Calculated properties

C16H26B2N2O8 (space group P1, triclinic) by r2SCAN+rVV10 → elastic constant C45 4.7 GPa, elastic constant C46 -0.6 GPa, elastic constant C56 -3.1 GPa
N8Ti7W (space group Fm-3m, cubic) by r2SCAN → reflectance at a wavelength of 450 nm 52 %, reflectance at a wavelength of 550 nm 80 %, reflectance at a wavelength of 633 nm 88 %, reflectance at a wavelength of 650 nm 89 %